Simulation summary

According to HSE06+D3, lithium tetrabromogallate (LiGaBr4) (No. 14) has an atomic volume of 27.1 Å3/atom.

At the hybrid DFT (HSE06) level, NbSr5N5 (No. 57) shows a computed band gap Eg of 1.52 eV.

At the DFT (r2SCAN) level, BeSiO3 (No. 39) shows a total magnetic moment per atom of 0.00 μ_B/atom.

At the DFT (r2SCAN) level, Zn2RhMn (No. 225) shows a largest site-resolved magnetic moment of 3.83 Bohr magnetons, a saturation magnetization of 0.00 T, an absolute value of the spin polarization at EF of 0.0 % and a FM stabilisation energy against the most favourable competing order of -53 meV per magnetic atom.

According to DFT-PBE, barium magnesium tantalate (Ba3MgTa2O9) (No. 164) has a total magnetic moment per atom of 0.00 μ_B/atom.

At the PBE+U level, Cr2LiO4 (No. 14) shows a total magnetic moment per atom of 0.71 μ_B/atom.

According to DFT (r2SCAN), Ni4YSi (No. 65) has an E_form of -0.59 eV per atom.

According to r2SCAN+rVV10, CdNa2S2 (No. 154) has an E_form of -1.04 eV per atom.

According to DFT-PBE, AgF2 (Pbca) has a largest site-resolved magnetic moment of 0.33 Bohr magnetons, a saturation magnetization of 0.00 T and a FM stabilisation energy against the most favourable competing order of -20 meV per magnetic atom. In experiments on it, the ordered moment is 0.66 μB (orthorhombic, for Ag, 4.2 K).

According to r2SCAN+rVV10, BaGeTeO6 (No. 188) has an atomic volume of 14.5 Å3/atom.

At the r2SCAN+rVV10 level, Fe3Te (No. 71) (remark: the magnetic order is undecided) shows a total magnetic moment per atom of 2.03 μ_B/atom.

At the DFT (r2SCAN) level, Ru2TaTm (No. 225) shows an E_form of -0.52 eV per atom.